DFT results

r2SCAN with semicore states gives an O atom (bonded to 3 Ga at 1.81 to 2.01 Å) in amorphous Ga2O3 (defect-free, quenched sample 6) (remark: such values missed their lab check; a learned potential made the glass) a ¹⁷O C_Q of 5.43 MHz. LAK on r2SCAN geometries predicts that an O atom (bonded to 4 Zn at 1.94 to 2.16 Å) in amorphous gallium-zinc oxide (1:5 Ga:Zn) (defect-free, melt-quenched sample 7) (remark: such values missed their lab check; a learned potential made the glass) has a ¹⁷O C_Q of 2.39 MHz. r²SCAN predicts that an O atom (bonded to 1 In, 1 Ga and 2 Zn; 2.49 Å from the defect) at an O vacancy holding one H (charge +1; as H on metal; the missing O was bonded to 3 In; nearest metals In at 2.0 Å, In at 2.1 Å, In at 2.3 Å, Zn at 2.8 Å and Ga at 3.3 Å) in amorphous indium gallium zinc oxide with an atomic ratio of In:Ga:Zn = 3:1:1 (remark: such values missed their lab check; a learned potential made the glass; includes a lasting rearrangement of the glass) has a ¹⁷O C_Q of 2.57 MHz and an electric field gradient asymmetry parameter of 0.45. r2SCAN with semicore states predicts that an O atom (bonded to 1 In, 1 Ga and 2 Zn at 1.85 to 2.26 Å) in amorphous In-Ga-Zn oxide (In:Ga:Zn = 2:1:3) (defect-free, quenched sample 6) (remark: such values missed their lab check; a learned potential made the glass; the sign means little, as η is near 1) has a ¹⁷O C_Q of 2.07 MHz. r²SCAN predicts that an O atom (bonded to 1 Ga and 2 Zn; 1.57 Å from the defect) at interstitial H (charge +1; as a hydroxyl; nearest metals Zn at 2.5 Å, Ga at 2.5 Å, Ga at 2.5 Å, Ga at 2.6 Å and Zn at 2.8 Å) in amorphous Ga-Zn oxide (Ga:Zn = 1:1) (remark: such values missed their lab check; a learned potential made the glass; includes a lasting rearrangement of the glass) has a ¹⁷O C_Q of -4.01 MHz and an electric field gradient asymmetry parameter of 0.83. LAK on r2SCAN geometries gives an O atom (bonded to 1 In and 2 Ga; 3.64 Å from the defect) at interstitial H (charge +1; as a hydroxyl; nearest metals Ga at 2.5 Å, Ga at 2.5 Å, Ga at 2.8 Å, Ga at 2.8 Å and In at 3.0 Å) in amorphous indium gallium zinc oxide with an atomic ratio of In:Ga:Zn = 1:4:1 (remark: such values missed their lab check; a learned potential made the glass) a ¹⁷O C_Q of 4.39 MHz. r²SCAN predicts that an O atom (bonded to 3 In and 1 Ga; 3.91 Å from the defect) at an O vacancy holding two H (charge 0; as two H on metals; the missing O was bonded to 2 In and 2 Ga; nearest metals Ga at 1.8 Å, In at 2.3 Å, Ga at 2.5 Å, In at 2.6 Å and Ga at 3.5 Å) in amorphous In-Ga oxide (In:Ga = 3:1) (remark: such values missed their lab check; a learned potential made the glass) has a ¹⁷O C_Q of 4.07 MHz and an electric field gradient asymmetry parameter of 0.39. r2SCAN with semicore states predicts that an O atom (bonded to 1 In and 3 Zn at 2.01 to 2.21 Å) in amorphous indium-zinc oxide (1:2 In:Zn) (defect-free, melt-quenched sample 7) (remark: such values missed their lab check; a learned potential made the glass) has a ¹⁷O C_Q of 3.22 MHz. r²SCAN predicts that an O atom (bonded to 3 Ga; 2.98 Å from the defect) at interstitial H (charge -1; as H on metal; nearest metals Ga at 1.6 Å, Ga at 3.3 Å, Ga at 3.4 Å, Ga at 3.5 Å and Ga at 3.5 Å) in amorphous Ga-Zn oxide (Ga:Zn = 2:1) (remark: such values missed their lab check; a learned potential made the glass; usually not the lowest form at this charge) has a ¹⁷O C_Q of 4.98 MHz and an electric field gradient asymmetry parameter of 0.78. LAK on r2SCAN geometries gives an O atom (bonded to 3 Ga; 2.20 Å from the defect) at an O vacancy (charge +2; the missing O was bonded to 2 Ga and 1 Zn; nearest metals Ga at 1.6 Å, Ga at 2.4 Å, Zn at 2.8 Å, Ga at 3.4 Å and Ga at 3.6 Å) in amorphous gallium-zinc oxide (5:1 Ga:Zn) (remark: such values missed their lab check; a learned potential made the glass) a ¹⁷O C_Q of 4.47 MHz. r2SCAN with semicore states gives an O atom (bonded to 2 Ga and 1 Zn at 1.82 to 2.01 Å) in amorphous In-Ga-Zn oxide (In:Ga:Zn = 2:1:2) (defect-free, quenched sample 5) (remark: such values missed their lab check; a learned potential made the glass) a ¹⁷O C_Q of 5.57 MHz. LAK on r2SCAN geometries gives an O atom (bonded to 3 Ga; 3.02 Å from the defect) at interstitial H (charge -1; as H on metal; nearest metals Ga at 1.6 Å, In at 2.1 Å, Ga at 3.0 Å, Ga at 3.0 Å and Ga at 3.3 Å) in amorphous indium-gallium oxide (1:5 In:Ga) (remark: such values missed their lab check; a learned potential made the glass; usually not the lowest form at this charge) a ¹⁷O C_Q of 4.53 MHz. HSE06 on r2SCAN geometries predicts that an O atom (bonded to 3 In and 1 Zn; 3.70 Å from the defect) at interstitial H (charge +1; as a hydroxyl; nearest metals Zn at 2.4 Å, In at 2.5 Å, In at 2.6 Å, In at 2.7 Å and Zn at 2.8 Å) in amorphous indium-zinc oxide (2:1 In:Zn) (remark: such values missed their lab check; a learned potential made the glass) has a ¹⁷O C_Q of -2.33 MHz. HSE06 on r2SCAN geometries predicts that an O atom (bonded to 2 In and 1 Ga; 3.94 Å from the defect) at interstitial H (charge -1; as a hydroxyl; nearest metals Ga at 2.4 Å, Ga at 2.6 Å, In at 2.7 Å, Ga at 2.9 Å and In at 2.9 Å) in amorphous indium-gallium oxide (1:2 In:Ga) (remark: such values missed their lab check; a learned potential made the glass; metals trap two of the electrons, and in HSE06 such forms are almost never as stable as charge +1; includes a lasting rearrangement of the glass) has a ¹⁷O C_Q of 5.43 MHz. r²SCAN gives an O atom (of a hydroxyl; neighbours Ga at 1.86 Å (which has 4 O), Zn at 1.97 Å (4 O); H at 1.018 Å; 1.02 Å from the defect) at interstitial H (charge +1; as a hydroxyl; nearest metals Ga at 2.2 Å, Zn at 2.3 Å, Zn at 2.3 Å, Zn at 2.7 Å and Zn at 2.8 Å) in amorphous indium gallium zinc oxide with an atomic ratio of In:Ga:Zn = 1:3:6 (remark: such values missed their lab check; a learned potential made the glass; includes a lasting rearrangement of the glass) a ¹⁷O C_Q of 6.00 MHz and an electric field gradient asymmetry parameter of 0.05. r²SCAN predicts that an O atom (neighbours Ga at 1.91 Å (which has 3 O), Ga at 1.99 Å (5 O), Zn at 2.02 Å (4 O), In at 2.29 Å (5 O); 2.67 Å from the defect) at an O vacancy holding one H (charge -1; as H on metal; the missing O was bonded to 2 In, 1 Ga and 1 Zn; nearest metals In at 2.1 Å, Zn at 2.1 Å, Ga at 2.3 Å, In at 2.9 Å and Ga at 3.4 Å) in amorphous indium gallium zinc oxide with an atomic ratio of In:Ga:Zn = 2:3:1 (remark: such values missed their lab check; a learned potential made the glass; it may ionize in a larger cell; metals trap two of the electrons, and in HSE06 such forms are almost never as stable as charge +1) has a ¹⁷O C_Q of -3.25 MHz and an electric field gradient asymmetry parameter of 0.54. r²SCAN predicts that an O atom (bonded to 1 In and 3 Zn; 2.78 Å from the defect) at interstitial H (charge -1; as a hydroxyl; nearest metals Zn at 2.5 Å, Zn at 2.5 Å, Zn at 2.6 Å, Zn at 2.7 Å and In at 2.9 Å) in amorphous indium-zinc oxide (1:5 In:Zn) (remark: such values missed their lab check; a learned potential made the glass; it may ionize in a larger cell; metals trap two of the electrons, and in HSE06 such forms are almost never as stable as charge +1; includes a lasting rearrangement of the glass) has a ¹⁷O C_Q of 1.70 MHz and an electric field gradient asymmetry parameter of 0.24. r2SCAN with semicore states predicts that an O atom (bonded to 3 In and 1 Zn at 1.99 to 2.29 Å) in amorphous indium-zinc oxide (1:1 In:Zn) (defect-free, melt-quenched sample 5) (remark: such values missed their lab check; a learned potential made the glass) has a ¹⁷O C_Q of 2.85 MHz. LAK on r2SCAN geometries predicts that an O atom (bonded to 2 In, 1 Ga and 1 Zn; 3.51 Å from the defect) at interstitial H (charge -1; as a hydroxyl; nearest metals Ga at 2.4 Å, In at 2.6 Å, In at 2.7 Å, In at 2.7 Å and In at 3.2 Å) in amorphous indium gallium zinc oxide with an atomic ratio of In:Ga:Zn = 10:1:1 (remark: such values missed their lab check; a learned potential made the glass; metals trap two of the electrons, and in HSE06 such forms are almost never as stable as charge +1; includes a lasting rearrangement of the glass) has a ¹⁷O C_Q of 2.33 MHz. r2SCAN with semicore states gives an O atom (bonded to 2 In and 1 Ga at 1.81 to 2.12 Å) in amorphous In-Ga-Zn oxide (In:Ga:Zn = 1:1:2) (defect-free, quenched sample 8) (remark: such values missed their lab check; a learned potential made the glass) a ¹⁷O C_Q of 4.96 MHz. r²SCAN gives an O atom (bonded to 1 In and 2 Ga; 3.76 Å from the defect) at an O vacancy (charge 0; the missing O was bonded to 2 Ga and 1 Zn; nearest metals Ga at 1.5 Å, Ga at 1.6 Å, Zn at 1.9 Å, Ga at 3.5 Å and Zn at 3.5 Å) in amorphous In-Ga-Zn oxide (In:Ga:Zn = 1:3:2) (remark: such values missed their lab check; a learned potential made the glass) a ¹⁷O C_Q of 5.03 MHz and an electric field gradient asymmetry parameter of 0.77. r2SCAN with semicore states gives an O atom (bonded to 1 In and 2 Zn at 1.92 to 2.08 Å) in amorphous indium-zinc oxide (5:1 In:Zn) (defect-free, melt-quenched sample 7) (remark: such values missed their lab check; a learned potential made the glass; the sign means little, as η is near 1) a ¹⁷O C_Q of 4.22 MHz. HSE06 on r2SCAN geometries gives an O atom (of a hydroxyl; neighbours Ga at 2.18 Å (which has 6 O), In at 2.22 Å (5 O), In at 2.45 Å (6 O); H at 0.967 Å; 0.97 Å from the defect) at an O vacancy holding two H (charge +2; as one H on metal and a hydroxyl; the missing O was bonded to 2 In and 1 Ga; nearest metals Ga at 1.9 Å, In at 2.2 Å, In at 2.2 Å, In at 3.4 Å and In at 3.7 Å) in amorphous indium-gallium oxide (2:1 In:Ga) (remark: such values missed their lab check; a learned potential made the glass) a ¹⁷O C_Q of -6.47 MHz and an electric field gradient asymmetry parameter of 0.52. r2SCAN with semicore states gives an O atom (bonded to 2 In and 2 Zn at 1.96 to 2.20 Å) in amorphous InGaZnO4 cooled from the melt at 3 K/ps (defect-free, melt-quenched sample 6) (remark: such values missed their lab check; a learned potential made the glass) a ¹⁷O C_Q of 3.51 MHz.